Simulation summary

LAK ΔSCF on r2SCAN geometries predicts that a metal with a share of the trapped electrons at an O vacancy holding one H (charge -1; with two electrons trapped on metals) in amorphous In2O3 (remark: not checked against measurements; a learned potential made the glass; most sites may ionize in a larger cell; some sites include a lasting rearrangement of the glass; most sites are probably less stable than at charge +1) has a scatter (1σ) of the core-level In 3d binding-energy shift (over 5 sites where that is In) of 0.22 eV.